- AsCa2H(100) (space group P4/nmm, No. 129), 10.9 Å slab: r²SCAN+D3(BJ) surface energy 0.84 J/m2
- Cu4RuY5(110) (space group P4/mmm, No. 123), 7.2 Å slab: HSE06 (remark: doubtful: it includes the strain energy of another functional's geometry) surface energy 1.26 J/m2